First-principles data

| crystal | symmetry | system | method | remark | result |
|---|---|---|---|---|---|
| Y$_4$ZnGa$_3$ | Pmm2, no. 25 | Sn$_{Ga}$ (site 3 of 3), sublattice concentration 1/12 | r2SCAN+SOC | - | average DOS within approximately ±0.4 eV of the Fermi level 0.799 states/eV per atom |
| Ni$_7$As$_2$Te | I4/mmm, no. 139 | Zn$_{Ni}$ (12-fold site), doped with 14.3% zinc | DFT-PBEsol | - | average DOS within approximately ±0.4 eV of the Fermi level 0.710 states/eV per atom |
| La$_2$Pd$_2$In | P4/mbm, no. 127 | Pt$_{Pd}$, sublattice concentration 1/12 | DFT (LDA) | - | average DOS within approximately ±0.4 eV of the Fermi level 0.672 states/eV per atom |
| Cu$_5$Si | P$\bar{6}$2m, no. 189 | neutral V$_{Cu}$ (next to 10 Cu and 2 Si), 36-atom host supercell | HISS | - | average DOS within approximately ±0.4 eV of the Fermi level 0.244 states/eV per atom |
| Hf$_2$Ta$_5$C$_7$ | R$\bar{3}$m, no. 166 | B$_{C}$ (site 4 of 4), doped with 14.3% boron | DFT-PBEsol | - | average DOS within approximately ±0.4 eV of the Fermi level 0.283 states/eV per atom |
| RhCo2Al4 | R-3m | - | BEEF-vdW | - | average DOS within approximately ±0.4 eV of the Fermi level 0.580 states/eV per atom |
| HfZr3Se6Te2 | P3m1 | neutral Te interstitial, 36-atom cell | r2SCAN+D3(BJ) | - | average DOS within approximately ±0.4 eV of the Fermi level 0.264 states/eV per atom |
| TaNbMoP$_3$ | Amm2, no. 38 | - | mBEEF | - | average DOS within approximately ±0.4 eV of the Fermi level 0.293 states/eV per atom |
| Ba$_2$SrCa | P4mm, no. 99 | Mg$_{Ba}$ (next to 8 Ba, 4 Ca and 2 Sr), sublattice concentration 1/16 | hybrid DFT (HSE06) | - | average DOS within approximately ±0.4 eV of the Fermi level 1.124 states/eV per atom |
| La12In3Al | P4/mmm | neutral La vacancy (site 5 of 5), 32-atom cell | DFT (r2SCAN) | - | average DOS within approximately ±0.4 eV of the Fermi level 1.175 states/eV per atom |
| Sc$_4$Pt$_2$PdCu | R$\bar{3}$m, no. 166 | - | hybrid DFT (HSE06) | - | average DOS within approximately ±0.4 eV of the Fermi level 0.472 states/eV per atom |
| Fe$_5$Si | P4/mmm, no. 123 | As$_{Si}$, sublattice concentration 1/4 | DFT (r2SCAN) | - | average DOS within approximately ±0.4 eV of the Fermi level 0.715 states/eV per atom; degree of spin polarisation around E$_F$ -45.63 %; net μ$_{spin}$ per cell 44.68 Bohr magnetons; highest spin magnetic moment among all atomic sites 2.672 Bohr magnetons |
| Ti$_3$PtSi$_4$ | Pm, no. 6 | neutral V$_{Si}$ (site 3 of 4), 32-atom host supercell | vdW-DF2 | - | average DOS within approximately ±0.4 eV of the Fermi level 0.628 states/eV per atom |
| MoPt$_5$Cu$_4$ | P4/mmm, no. 123 | - | r2SCAN+SOC | - | average DOS within approximately ±0.4 eV of the Fermi level 0.767 states/eV per atom |
| Nb$_{15}$In | Pm$\bar{3}$m, no. 221 | neutral N$_{i}$, 32-atom host supercell | r2SCAN+D3(BJ)-ATM | - | average DOS within approximately ±0.4 eV of the Fermi level 0.969 states/eV per atom |
| Hf$_2$MoPtSi$_2$ | Pmn2$_1$, no. 31 | vanadium substituting for Hf (9-fold site), sublattice concentration 1/8 | hybrid DFT (HSE06) | - | average DOS within approximately ±0.4 eV of the Fermi level 0.358 states/eV per atom |
| L1₁-ordered PtCu | - | Mo$_{Pt}$, sublattice concentration 1/16 | N12 | - | average DOS within approximately ±0.4 eV of the Fermi level 0.541 states/eV per atom |
| TiTaRuCo | Pmmm | Fe substituting for Co, 1 in 8 | DFT-PBEsol | - | average DOS within approximately ±0.4 eV of the Fermi level 0.826 states/eV per atom; degree of spin polarisation around E$_F$ 15.16 %; net μ$_{spin}$ per cell 11.32 Bohr magnetons; highest spin magnetic moment among all atomic sites 1.254 Bohr magnetons |
| Sc$_2$ZrAl$_6$ | P6/mmm, no. 191 | Ti$_{Zr}$, sublattice concentration 1/6 | optPBE-vdW | - | average DOS within approximately ±0.4 eV of the Fermi level 0.407 states/eV per atom |
| Mg$_2$RhCoSb$_2$ | C2/c, no. 15 | Pb$_{Sb}$, sublattice concentration 1/8 | DFT (r2SCAN) | - | average DOS within approximately ±0.4 eV of the Fermi level 0.467 states/eV per atom; degree of spin polarisation around E$_F$ 1.18 %; net μ$_{spin}$ per cell 4.564 Bohr magnetons; highest spin magnetic moment among all atomic sites 1.249 Bohr magnetons |
| Rh$_3$Ge$_2$ | P$\bar{3}$m1, no. 164 | Al$_{Ge}$, sublattice concentration 1/12 | DFT-PBEsol | doubtful | average DOS within approximately ±0.4 eV of the Fermi level 0.333 states/eV per atom |
| Sr$_2$RuGa$_6$ | P$\bar{3}$, no. 147 | - | GAM | - | average DOS within approximately ±0.4 eV of the Fermi level 0.464 states/eV per atom |
| Mn$_{16}$Al$_{15}$As | Fm$\bar{3}$m, no. 225 | - | HISS | - | average DOS within approximately ±0.4 eV of the Fermi level 0.306 states/eV per atom; degree of spin polarisation around E$_F$ -55.80 %; highest spin magnetic moment among all atomic sites 3.938 Bohr magnetons |
| Ru2FeAl | R-3m | Au substituting for Ru, 1 in 16 | MS-B86bl | - | average DOS within approximately ±0.4 eV of the Fermi level 0.603 states/eV per atom; degree of spin polarisation around E$_F$ 5.35 %; net μ$_{spin}$ per cell 0.117 Bohr magnetons; highest spin magnetic moment among all atomic sites 2.940 Bohr magnetons |